[DFT (r2SCAN)] ordered Mg0.75Zn0.25Se [Amm2], biaxial ε∥ = +2%, (010) plane: cell volume per atom = 27 Å³ per atom
[GW (G₀W₀@r2SCAN)] ordered Rb3Au2Br0.5Cl0.5 [I4/mmm]: calculated band gap = 2.3 eV